Calculated properties

According to PW91, a (100) slab of pyrite PdSe₂ (15.8 Å film) (remark: doubtful: it includes the strain energy of another functional's geometry) has a specific surface energy of 0.1 J/m².
According to LDA, a silicon-on-nitrogen substitution (Si_N) (site 3 of 8) in monoclinic Ga₃V₃N₈ (space group Pm) (1 in 16) has a total spin magnetic moment of the cell of 3 Bohr magnetons and a maximum spin magnetic moment on a single atom of 1.101 Bohr magnetons.
At the r²SCAN level, a neutral vacant sodium site (VNa) in rhombohedral NaTiO₂ (space group R3m) (28-atom cell) shows an avg. 1NN radial relaxation around the defect (+ outward, − inward) of 0.064 angstrom and a maximum host-atom displacement of 0.145 angstrom.
At the HSE06 level, trigonal Mg₂ZnO₃ (space group P3̄m1) shows a computed smallest valence-to-conduction band gap at the same k-point of 5.060 eV.
According to PBE, a (101̄0) slab of α-NiS (11.9 Å film) has an average DOS within approximately ±0.2 eV of the Fermi level of 0.725 states/eV per atom.
According to PBEsol, a (100) slab of tetragonal LiFeAs (space group P4/nmm) (3.8 Å film) has a magnetic moment of 0.7 μ_B/atom.
At the RPBE level, Nowotny–Juza LiZnAs shows an average volume per atom of 18 A^3/atom.
According to LDA, orthorhombic ordered CdS₀.₅Se₀.₅ (space group Pmn2₁) has a unit-cell edge length a of 4.163 angstrom, a cell length b of 7.225 angstrom and a c of 6.793 angstrom.
According to LDA, orthorhombic ordered Hf₀.₅Zr₀.₅C (space group Pmmn) has a unit-cell edge length a of 3.259 angstrom, a cell length b of 4.609 angstrom and a c of 6.519 angstrom.
According to PBE, a neutral vacant carbon site (VC) (site 1 of 3) in trigonal Ge₃Si₂C₃ (space group P3m1) (32-atom cell) has an average DOS within approximately ±0.4 eV of the Fermi level of 0.180 states/eV per atom.
According to MACE-MPA-0 (machine-learned potential), a (110) slab of B2 RuAl (12.5 Å film) has a specific surface energy of 2.3 J/m².
According to HSEsol, a (112̄0) slab of trigonal ordered HgSe₀.₅Te₀.₅ (space group P3m1) (4.4 Å film) has a computed smallest valence-to-conduction band gap at the same k-point of 2.266 eV.
According to r²SCAN, a sheet of 3R-NbS₂ (2 layers) (remark: doubtful: the result may have an error that comes from the set-up or the analysis) has a workfunction of 6.2 eV.
At the PBE level, orthorhombic ZrAsP (space group Pmc2₁) (remark: doubtful: it includes the strain energy of another functional's geometry) shows a formation energy from the elements of -0.9 eV per atom.
According to PBEsol, orthorhombic Ba₂SrTi₃O₉ (space group Cmmm) has a formation energy from the elements of -3.3 eV per atom.
In experiments on La2O3 (P-3m1), the band gap is 5.4 eV. According to r²SCAN, hexagonal La₂O₃ (space group P3̄m1) has a computed largest energy gap near the Fermi level of 4.242 eV and a computed energy gap between occupied and unoccupied states of 4.242 eV.